Calculated properties

Ce$_{2}$Cs$_{3}$S$_{6}$Tb (C2/m) by r2SCAN+rVV10 -> net magnetic moment excluding Tb 4f moments 0.00 μB per formula unit